Simulation summary

tetragonal Rb₂CuCoCl₆ (I4/mmm)
functional: r2SCAN+rVV10
theoretical density: 3.61 g/cm³
decomposition energy ΔEd (compound minus competing phases): 12 meV/atom
cohesive energy (E_coh): 3.38 eV per atom

2H-WTe2 (P63/mmc), no spin
functional: r2SCAN+rVV10
theoretical density: 9.46 g/cm³
cohesive energy (E_coh): 4.55 eV per atom
experiment: WTe2 (Pmn21): density = 9.43 g/cm³

rhombohedral La₂CuCrO₆ (R3̄)
functional: r2SCAN+rVV10
theoretical density: 7.00 g/cm³
cohesive energy (E_coh): 6.12 eV per atom

cubic BaC₂ (Pa3̄)
functional: DFT-PBE
theoretical density: 3.81 g/cm³
decomposition energy ΔEd (compound minus competing phases): 144 meV/atom
cohesive energy (E_coh): 5.80 eV per atom
experiment: BaC2 (I4/mmm): density = 3.9 g/cm³ (X-ray density)

hexagonal BaCoAs (P6₃/mmc)
functional: DFT-PBE
theoretical density: 6.19 g/cm³
decomposition energy ΔEd (compound minus competing phases): 231 meV/atom
cohesive energy (E_coh): 3.80 eV per atom
DOS(EF): 0.95 per eV per atom

tetragonal ScZrPt₂In (P4₂/mnm)
functional: DFT-r2SCAN
theoretical density: 11.06 g/cm³
decomposition energy ΔEd (compound minus competing phases): -6 meV/atom
cohesive energy (E_coh): 5.80 eV per atom
DOS(EF): 0.62 per eV per atom

trigonal Ca₃Cu₂Zn₂P₄ (P3̄m1)
functional: r2SCAN+rVV10
theoretical density: 4.12 g/cm³
decomposition energy ΔEd (compound minus competing phases): 0 meV/atom
cohesive energy (E_coh): 3.88 eV per atom

KNi2AlO6 (R-3)
functional: r2SCAN+rVV10
theoretical density: 3.64 g/cm³
decomposition energy ΔEd (compound minus competing phases): -30 meV/atom
cohesive energy (E_coh): 4.95 eV per atom